Calculated properties

| compound | system | functional | remark | result |
|---|---|---|---|---|
| gaseous ZnCl2(OH2) | name: aquadichlorozinc | binary-encounter-Bethe (BEB) theory on G0W0 levels//ωB97X-D3(BJ) | not checked against measurements | electron energy E_max at peak ionization cross section 78 eV |
| nitrogen dangling bond with two Si neighbours and one Ga neighbour plus an added F atom, near the interface of Si3N4 grown on the polar faces of GaN | 1.1 Å deep in a-Si3N4 on Ga-face GaN (0001), interface 1 | HSE06 | one site in one model; the passivant doesn't stay bonded at the defect; the defect moves or rebonds away from this site | net spin magnetic moment in charge state -1 1 μ_B; nearest-neighbor distance of the F atom, to Ga, charge state -1 1.889 Å; net atomic charge on the F atom from IAO population analysis, charge state -1 -0.52 e; Hirshfeld spin on the main spin-bearing atom, N, q = -1 0.72 μ_B |
| gas-phase dissociative electron attachment e⁻ + Si(NH2)(NMe2)2 → Si(NMe2)2 + NH2⁻ | - | CCSD(T)//ωB97X-D3(BJ) | not checked against measurements | minimum energy thermochemically required for the reaction at 0 K 1.73 eV |
| amorphous In-Ga mixed oxide with a molar In-to-Ga ratio of 1:5 | O atom (bonded to 3 Ga; 2.58 Å from the defect) at interstitial H (charge -1; as H on metal; nearest metals In at 1.8 Å, Ga at 2.5 Å, Ga at 2.7 Å, Ga at 2.9 Å and Ga at 3.0 Å) | r2SCAN | such values missed their lab check; a learned potential made the glass; usually not the lowest form at this charge | ¹⁷O C_Q 6.39 MHz; EFG tensor asymmetry 0.04 |